Simulation summary

When a Ga atom (neighbours O at 1.80, 1.85 and 1.87 Å; nearest metal Ga at 2.90 Å; 1.66 Å from the defect) at an O vacancy (charge +1; the missing O was bonded to 3 Ga; nearest metals Ga at 1.7 Å, Ga at 1.9 Å, Ga at 2.2 Å, Ga at 3.4 Å and Ga at 3.5 Å) in amorphous ternary oxide containing indium and gallium in a mole ratio of 1 to 5 is calculated with LAK on r²SCAN geometries (remark: not checked against measurements; a learned potential made the glass; the isotropic part lacks core polarization; this form is never the stable one in HSE06), the Ga-69 isotropic HFCC is 934 MHz, the smallest-magnitude principal component of the ⁶⁹Ga HFC tensor is 880 MHz, the intermediate-magnitude principal value of the ⁶⁹Ga hyperfine tensor is 884 MHz and the gallium-69 principal hyperfine parameter A of largest magnitude is 1039 MHz. We ran r2SCAN meta-GGA on a Ga atom (neighbours O at 1.84, 1.88, 1.99 and 2.22 Å; nearest metal Ga at 2.82 Å; 1.76 Å from the defect) at an O vacancy (charge +1; the missing O was bonded to 3 Ga; nearest metals Ga at 1.6 Å, Ga at 1.8 Å, Ga at 2.4 Å, Ga at 3.6 Å and Ga at 3.7 Å) in amorphous In-Ga-Zn oxide (In:Ga:Zn = 1:4:1) (remark: not checked against measurements; a learned potential made the glass; this method's Ga and In couplings were 30 to 70% too small in two measured radicals; the isotropic part lacks core polarization; this form is never the stable one in HSE06) and found that its Ga-69 isotropic HFCC is 784 MHz, its smallest-magnitude principal component of the ⁶⁹Ga HFC tensor is 735 MHz, its intermediate-magnitude principal value of the ⁶⁹Ga hyperfine tensor is 742 MHz and its gallium-69 principal hyperfine parameter A of largest magnitude is 876 MHz. When a Ga atom (neighbours O at 1.79, 1.82 and 1.84 Å; nearest metal Ga at 2.90 Å; 2.04 Å from the defect) at an O vacancy (charge +1; the missing O was bonded to 2 Ga and 1 Zn; nearest metals Ga at 1.6 Å, Ga at 2.0 Å, Zn at 2.3 Å, Zn at 3.5 Å and Ga at 3.6 Å) in amorphous phase of In-Ga-Zn-O with 1:1:2 cation stoichiometry is calculated with LAK on r²SCAN geometries (remark: not checked against measurements; a learned potential made the glass; the isotropic part lacks core polarization; this form is never the stable one in HSE06), the Ga-69 isotropic HFCC is 139 MHz, the smallest-magnitude principal component of the ⁶⁹Ga HFC tensor is 111 MHz, the intermediate-magnitude principal value of the ⁶⁹Ga hyperfine tensor is 112 MHz and the gallium-69 principal hyperfine parameter A of largest magnitude is 195 MHz. We ran HSE06 on r²SCAN geometries on a Ga atom (neighbours O at 1.82, 1.88 and 1.88 Å; nearest metal Zn at 2.84 Å; 1.64 Å from the defect) with the most spin in its sphere at an O vacancy (charge +1; the missing O was bonded to 1 Ga and 3 Zn; nearest metals Ga at 1.6 Å, Zn at 2.0 Å, Zn at 2.7 Å, Zn at 2.8 Å and Ga at 3.6 Å) in amorphous InGaZnO4 (remark: not checked against measurements; a learned potential made the glass; this method's Ga and In couplings were 30 to 70% too small in two measured radicals; the isotropic part lacks core polarization; this form is never the stable one in HSE06) and found that its Ga-69 isotropic HFCC is 2005 MHz, its smallest-magnitude principal component of the ⁶⁹Ga HFC tensor is 1920 MHz, its intermediate-magnitude principal value of the ⁶⁹Ga hyperfine tensor is 1922 MHz and its gallium-69 principal hyperfine parameter A of largest magnitude is 2172 MHz. When a Ga atom (neighbours O at 1.82, 1.90, 1.92 and 1.96 Å; H at 1.75 Å; nearest metal Ga at 2.86 Å; 1.75 Å from the defect) at interstitial H (charge 0; as H on metal; nearest metals Ga at 1.8 Å, Ga at 2.2 Å, Ga at 2.6 Å, Ga at 2.8 Å and Ga at 3.4 Å) in amorphous Ga2O3 is calculated with HSE06 on r²SCAN geometries (remark: a learned potential made the glass; this method's Ga and In couplings were 30 to 70% too small in two measured radicals; the isotropic part lacks core polarization; this form is never the stable one in HSE06), the Ga-69 isotropic HFCC is -225 MHz, the smallest-magnitude principal component of the ⁶⁹Ga HFC tensor is -181 MHz, the intermediate-magnitude principal value of the ⁶⁹Ga hyperfine tensor is -245 MHz and the gallium-69 principal hyperfine parameter A of largest magnitude is -249 MHz. When a Ga atom (neighbours O at 1.80, 1.87, 1.88 and 1.88 Å; nearest metal Zn at 2.99 Å; 4.92 Å from the defect) at an O vacancy (charge +1; the missing O was bonded to 3 Ga; nearest metals Ga at 1.6 Å, Ga at 1.9 Å, Ga at 2.4 Å, Zn at 3.5 Å and Zn at 3.7 Å) in amorphous ternary oxide containing gallium and zinc in a mole ratio of 1 to 2 is calculated with r2SCAN meta-GGA (remark: not checked against measurements; a learned potential made the glass; this method's Ga and In couplings were 30 to 70% too small in two measured radicals; the isotropic part lacks core polarization; this form is never the stable one in HSE06), the Ga-69 isotropic HFCC is 30.8 MHz, the smallest-magnitude principal component of the ⁶⁹Ga HFC tensor is 27.9 MHz, the intermediate-magnitude principal value of the ⁶⁹Ga hyperfine tensor is 28.1 MHz and the gallium-69 principal hyperfine parameter A of largest magnitude is 36.3 MHz. We ran LAK on r²SCAN geometries on a Ga atom (neighbours O at 1.87, 1.91, 1.95 and 2.01 Å; nearest metal Ga at 2.81 Å; 1.75 Å from the defect) with the most spin in its sphere at an O vacancy (charge +1; the missing O was bonded to 3 Ga; nearest metals Ga at 1.8 Å, Ga at 1.9 Å, Ga at 2.7 Å, Ga at 3.4 Å and Zn at 3.4 Å) in amorphous ternary oxide containing gallium and zinc in a mole ratio of 2 to 1 (remark: not checked against measurements; a learned potential made the glass; the isotropic part lacks core polarization; this form is never the stable one in HSE06) and found that its Ga-69 isotropic HFCC is 1339 MHz, its smallest-magnitude principal component of the ⁶⁹Ga HFC tensor is 1294 MHz, its intermediate-magnitude principal value of the ⁶⁹Ga hyperfine tensor is 1296 MHz and its gallium-69 principal hyperfine parameter A of largest magnitude is 1428 MHz. When a Ga atom (neighbours O at 1.79, 1.83, 1.89 and 1.89 Å; nearest metal Ga at 3.00 Å; 4.53 Å from the defect) at an O vacancy holding one H (charge 0; as H on metal; the missing O was bonded to 2 Ga and 1 Zn; nearest metals Ga at 1.8 Å, Ga at 2.0 Å, Zn at 2.4 Å, Ga at 3.1 Å and Ga at 3.1 Å) in amorphous ternary oxide containing gallium and zinc in a mole ratio of 5 to 1 is calculated with LAK on r²SCAN geometries (remark: not checked against measurements; a learned potential made the glass; the isotropic part lacks core polarization; this form is never the stable one in HSE06), the Ga-69 isotropic HFCC is 53.5 MHz, the smallest-magnitude principal component of the ⁶⁹Ga HFC tensor is 49.6 MHz, the intermediate-magnitude principal value of the ⁶⁹Ga hyperfine tensor is 50.3 MHz and the gallium-69 principal hyperfine parameter A of largest magnitude is 60.7 MHz. We ran LAK on r²SCAN geometries on a Ga atom (neighbours O at 1.84, 1.85 and 1.89 Å; nearest metal Zn at 3.09 Å; 1.8 Å from the defect) with the most spin in its sphere at an O vacancy (charge +1; the missing O was bonded to 2 In, 1 Ga and 1 Zn; nearest metals Ga at 1.8 Å, Zn at 1.9 Å, In at 2.7 Å, In at 2.7 Å and Zn at 3.3 Å) in amorphous phase of In-Ga-Zn-O with 2:1:2 cation stoichiometry (remark: not checked against measurements; a learned potential made the glass; the isotropic part lacks core polarization; this form is never the stable one in HSE06) and found that its Ga-69 isotropic HFCC is 920 MHz, its smallest-magnitude principal component of the ⁶⁹Ga HFC tensor is 869 MHz, its intermediate-magnitude principal value of the ⁶⁹Ga hyperfine tensor is 869 MHz and its gallium-69 principal hyperfine parameter A of largest magnitude is 1021 MHz. When a Ga atom (neighbours O at 1.82, 1.89, 1.89 and 1.91 Å; nearest metal Zn at 2.76 Å; 2.76 Å from the defect) at interstitial H (charge 0; as H on metal; nearest metals Zn at 1.7 Å, Ga at 2.8 Å, Ga at 2.8 Å, Zn at 3.0 Å and Zn at 3.1 Å) in amorphous phase of In-Ga-Zn-O with 1:3:2 cation stoichiometry is calculated with HSE06 on r²SCAN geometries (remark: a learned potential made the glass; the structure isn't a minimum in HSE06; this method's Ga and In couplings were 30 to 70% too small in two measured radicals; the isotropic part lacks core polarization; this form is never the stable one in HSE06), the Ga-69 isotropic HFCC is -16.6 MHz, the smallest-magnitude principal component of the ⁶⁹Ga HFC tensor is -16.2 MHz, the intermediate-magnitude principal value of the ⁶⁹Ga hyperfine tensor is -16.6 MHz and the gallium-69 principal hyperfine parameter A of largest magnitude is -16.9 MHz. When a Ga atom (neighbours O at 1.82, 1.83 and 1.88 Å; nearest metal Ga at 3.03 Å; 1.87 Å from the defect) with the most spin in its sphere at an O vacancy (charge +1; the missing O was bonded to 2 In and 1 Ga; nearest metals Ga at 1.9 Å, In at 2.1 Å, In at 2.4 Å, Ga at 3.0 Å and Ga at 3.4 Å) in amorphous In-Ga oxide (In:Ga = 1:2) is calculated with HSE06 on r²SCAN geometries (remark: not checked against measurements; a learned potential made the glass; this method's Ga and In couplings were 30 to 70% too small in two measured radicals; the isotropic part lacks core polarization; this form is never the stable one in HSE06), the Ga-69 isotropic HFCC is 941 MHz, the smallest-magnitude principal component of the ⁶⁹Ga HFC tensor is 890 MHz, the intermediate-magnitude principal value of the ⁶⁹Ga hyperfine tensor is 895 MHz and the gallium-69 principal hyperfine parameter A of largest magnitude is 1040 MHz. When a Ga atom (neighbours O at 1.84, 1.85 and 1.96 Å; nearest metal Ga at 2.88 Å; 1.8 Å from the defect) with the most spin in its sphere at an O vacancy (charge +1; the missing O was bonded to 1 In and 2 Ga; nearest metals Ga at 1.8 Å, In at 2.3 Å, Ga at 2.6 Å, Ga at 3.4 Å and Ga at 3.8 Å) in amorphous phase of In-Ga-Zn-O with 2:3:1 cation stoichiometry is calculated with r2SCAN meta-GGA (remark: not checked against measurements; a learned potential made the glass; this method's Ga and In couplings were 30 to 70% too small in two measured radicals; the isotropic part lacks core polarization; this form is never the stable one in HSE06), the Ga-69 isotropic HFCC is 2474 MHz, the smallest-magnitude principal component of the ⁶⁹Ga HFC tensor is 2408 MHz, the intermediate-magnitude principal value of the ⁶⁹Ga hyperfine tensor is 2409 MHz and the gallium-69 principal hyperfine parameter A of largest magnitude is 2604 MHz. When a Ga atom (neighbours O at 1.84, 1.85 and 1.87 Å; nearest metal Zn at 2.67 Å; 2.77 Å from the defect) with the most spin in its sphere at an O vacancy holding one H (charge 0; as H on metal; the missing O was bonded to 1 Ga and 2 Zn; nearest metals Zn at 1.8 Å, Zn at 2.1 Å, Zn at 2.7 Å, Zn at 2.8 Å and Ga at 2.8 Å) in amorphous Ga-Zn oxide (Ga:Zn = 1:5) is calculated with r2SCAN meta-GGA (remark: not checked against measurements; a learned potential made the glass; the structure isn't a minimum in HSE06; this method's Ga and In couplings were 30 to 70% too small in two measured radicals; the isotropic part lacks core polarization; this form is never the stable one in HSE06), the Ga-69 isotropic HFCC is 1032 MHz, the smallest-magnitude principal component of the ⁶⁹Ga HFC tensor is 979 MHz, the intermediate-magnitude principal value of the ⁶⁹Ga hyperfine tensor is 989 MHz and the gallium-69 principal hyperfine parameter A of largest magnitude is 1129 MHz. When a Ga atom (neighbours O at 1.81, 1.82, 1.84 and 1.89 Å; nearest metal Zn at 2.79 Å; 4.6 Å from the defect) at an O vacancy (charge +1; the missing O was bonded to 1 In, 1 Ga and 1 Zn; nearest metals Ga at 1.7 Å, In at 2.1 Å, Zn at 2.4 Å, In at 3.5 Å and In at 3.5 Å) in amorphous phase of In-Ga-Zn-O with 1:1:4 cation stoichiometry is calculated with LAK on r²SCAN geometries (remark: not checked against measurements; a learned potential made the glass; it may ionize in a larger cell; the isotropic part lacks core polarization; this form is never the stable one in HSE06), the Ga-69 isotropic HFCC is 84.0 MHz, the smallest-magnitude principal component of the ⁶⁹Ga HFC tensor is 78.0 MHz, the intermediate-magnitude principal value of the ⁶⁹Ga hyperfine tensor is 79.0 MHz and the gallium-69 principal hyperfine parameter A of largest magnitude is 95.0 MHz. When a Ga atom (neighbours O at 1.86, 1.87, 1.88 and 1.94 Å; nearest metal Ga at 2.81 Å; 1.96 Å from the defect) at an O vacancy (charge +1; the missing O was bonded to 1 In and 2 Ga; nearest metals Ga at 1.9 Å, Ga at 2.0 Å, In at 2.5 Å, In at 2.9 Å and Ga at 3.2 Å) in amorphous ternary oxide containing indium and gallium in a mole ratio of 1 to 1 is calculated with LAK on r²SCAN geometries (remark: not checked against measurements; a learned potential made the glass; it may ionize in a larger cell; the isotropic part lacks core polarization; this form is never the stable one in HSE06), the Ga-69 isotropic HFCC is 214 MHz, the smallest-magnitude principal component of the ⁶⁹Ga HFC tensor is 189 MHz, the intermediate-magnitude principal value of the ⁶⁹Ga hyperfine tensor is 193 MHz and the gallium-69 principal hyperfine parameter A of largest magnitude is 260 MHz. We ran LAK on r²SCAN geometries on a Ga atom (neighbours O at 1.85, 1.88, 1.92 and 2.02 Å; H at 1.85 Å; nearest metal Zn at 2.86 Å; 1.85 Å from the defect) at an O vacancy holding one H (charge 0; as H on metal; the missing O was bonded to 1 In, 1 Ga and 2 Zn; nearest metals Zn at 1.7 Å, Zn at 1.9 Å, Ga at 2.2 Å, In at 2.3 Å and Zn at 2.8 Å) in amorphous phase of In-Ga-Zn-O with 1:3:6 cation stoichiometry (remark: not checked against measurements; a learned potential made the glass; it may ionize in a larger cell; the isotropic part lacks core polarization; this form is never the stable one in HSE06) and found that its Ga-69 isotropic HFCC is 212 MHz, its smallest-magnitude principal component of the ⁶⁹Ga HFC tensor is 197 MHz, its intermediate-magnitude principal value of the ⁶⁹Ga hyperfine tensor is 198 MHz and its gallium-69 principal hyperfine parameter A of largest magnitude is 241 MHz.